Computed values

Formula  Space group  Case  Functional  Remark  Result
Co3CrO6  R3, No. 146  -  HSE06  -  calculated energy band gap 3.20 eV
Cs2Ag2GeTe4  Ibam, No. 72  without spin polarization  r²SCAN  -  volume per atom 36.3 Å³/atom
HfWCo2Si2  P-4m2, No. 115  -  r²SCAN  -  volume per atom 14.7 Å³/atom
Y2Be3B6O15  Cc  -  r2SCAN+rVV10  -  K0 159 GPa
Cs5NiO4  P21/c, No. 14  -  r2SCAN+U  -  formation energy -1.20 eV per atom
MgCN2  I-42d  -  HSE06  -  calculated Eg (direct) 5.15 eV
Na2HgSiO4  I-4, No. 82  -  HSE06 with spin-orbit coupling where it matters  -  electron effective mass m* 0.48 m₀
CdTe3  Im-3m, No. 229  (321) slab  r2SCAN+rVV10  -  E_surf 0.40 J m-2
Fe5Ge6Te6  P-3m1  j: 1.15, double counting: fixed, bands: r2scan, kelvin: 600  r2SCAN+DMFT at 600 K with J = 1.15 eV and a fixed double counting, paramagnetic, with an assumed rate for phonons  -  paramagnetic-state electrical resistivity at 600 K from dynamical mean-field theory 354 μΩ-cm; DMFT thermopower in the paramagnetic state at 600 K 17 uV/K
strontium carbodiimide  Pnnm, No. 58  -  r2SCANh  -  calculated energy band gap 4.48 eV
ZnBe3Te4  I-42m, No. 121  -  r2SCAN+rVV10  -  volume per atom 23.8 Å³/atom
Ni6SiO8  Fm-3m  -  r2SCAN+U  -  magnetic moment per atom 0.00 Bohr magnetons per atom
GeOS  I212121  -  r²SCAN  -  density 3.32 g/cm^3; energy above the lowest-energy combination of other phases 95 meV per atom; cohesive energy Ec 4.24 eV per atom
Cs3NiO3  C2/m, No. 12  -  r2SCAN+U  -  volume per atom 23.1 Å³/atom
CaY4ReIr2AlH24  P3m1, No. 156  -  Meep, on r2SCAN with the gap of HSE06  -  WGP ER (λ = 193 nm) 38.8 dB; wire-grid polarizer transmittance at 193 nm 26 %
BaY3(O2)F9  P-6m2, No. 187  (11-20) slab  r2SCAN+rVV10  perhaps lowered by a distortion  E_surf 0.84 J m-2